Computed values

DFT-r2SCAN run on Ti5IrZn4 [P4/mmm] finished: interband ε2 at 0.5 eV = 50, interband ε2 at 0.75 eV = 37, interband ε2 at 1 eV = 29, interband ε2 at 1.25 eV = 28, interband ε2 at 1.5 eV = 30, interband ε2 at 2 eV = 22